- an O vacancy with added 2 H near the interface of amorphous Al2O3 on amorphous InGa3Zn2O8, 1.2 Å into the amorphous Al2O3 from interface 1: r2SCAN (remark: one site in one model; the glass itself may hold the carrier; the passivant doesn't stay bonded at the defect; includes a wider rearrangement of the stack; its depth differs with its charge; the same calculation in HSE06 missed its lab check) Fermi level above the amorphous InGa3Zn2O8 VBM at which charge states +4 and +2 have equal formation energy 1.59 eV
- V_Ga in the near-interface region of an amorphous HfO2/amorphous InGa3Zn2O8 heterostructure, within non-crystalline InGa3Zn2O8, 3.0 Å from interface no. 1: TASK (remark: one site in one model; a metastable level in HSE06; the glass itself may hold the carrier; the defect moves or rebonds away from this site; includes a wider rearrangement of the stack; the same calculation in HSE06 missed its lab check) Fermi level above the amorphous InGa3Zn2O8 VBM at which charge states +2 and +1 have equal formation energy 0.32 eV